ThSi2-type YSi2 [I41/amd], interstitial N | r2SCAN | binding energy of one added N atom: 0.46 eV | volume that one added N atom takes up: 10.8 Å³ | change of the cell's net moment with one N atom added: 0.00 μB
B5Li3O10Sn [P-1, No. 2] | r2SCAN | volume: 11.3 Å³/atom
LaCuIn5 [P4/mmm] | r2SCAN | energy of formation: -0.35 eV/atom
GeS4Sr2 [Ama2, No. 40] | r2SCAN | volume: 25.9 Å³/atom
α-diniobium carbide(001) surface [Pnma, No. 62] | r2SCAN | work function: 3.68 eV
InS3Sc [Cmc21, No. 36] | r2SCAN | binding energy of a hydrogen-like acceptor: 179.6 meV | static permittivity that screens a point charge: 11.4
Hf2Si2Ti [P4/mbm, No. 127] | r2SCAN | elongation of the equilibrium shape: 1 | flatness of the equilibrium shape: 1.02 | mean surface energy of the equilibrium shape: 2.14 J/m² | formation energy of a 5 nm particle: -0.553 eV per atom | sphericity of the equilibrium shape: 0.95
zinc-blende beryllium sulfide | r2SCAN | density: 2.35 g/cm³ | energy above competing phases: -1225 meV/atom | cohesive energy: 4.59 eV/atom; vs expt.: density = 2.36 g/cm³ (cubic, 298 K), cohesive energy = 199.7 kcal/mol